Computed values

crystal & method & valence band offset E$_{v}$(Bi$_{2}$Se$_{3}$) − E$_{v}$(Si$_{2}$N$_{2}$O) [eV] \\
\hline
R$\bar{3}$m Bi$_{2}$Se$_{3}$(0001)/Cmc2$_{1}$ Si$_{2}$N$_{2}$O(110) stack & r²SCAN+rVV10 with HSE06 band edges & 0.87 \\